First-principles data

Compound  Case  Functional  H→D isotope shift of the defect's harmonic vibrational frequency [1/cm]  Harmonic H/D frequency ratio with the defect's H replaced by D  ¹²C→¹³C isotope shift of the harmonic frequency for the defect's C atom [1/cm]
Si  C_Si–Hᵢ center, charge 0, C3v symmetry, local vibrational mode: the 3rd highest of 4, 2-fold degenerate  r2SCAN  -38.7  1.065  -17.1